Calculated properties

Q: What does r2SCAN+rVV10 give for m-phase ZrO$_{2}$ (P21/c) with a germanium content of 6.25% of all cations (lattice-matched to the polar phase's (111) plane under +2% biaxial strain, own minimum-energy orientation, cation disorder from a single Zr$_{30}$Ge$_{2}$O$_{64}$ SQS)?
A: The effective coordination number of germanium is 5.7, the mean interatomic distance from Ge to its bonded neighbors is 1.936 Å, the effective coordination number of zirconium is 6.6, the mean interatomic distance from Zr to its bonded neighbors is 2.136 Å, the effective coordination number of oxygen is 3.3 and the mean interatomic distance from O to its bonded neighbors is 2.117 Å.